{"compound": "Mg4Hg2Te5S", "space_group": "P1", "method": "PET-OMAD-S (machine-learned potential)", "bulk modulus K [GPa]": 38}
{"compound": "3R-CuGaO2", "system": "+1% biaxial strain in the (10-10) plane", "method": "hybrid DFT (HSE06)", "lowest optical phonon frequency at Γ (imaginary shown as negative) [1/cm]": 128.9}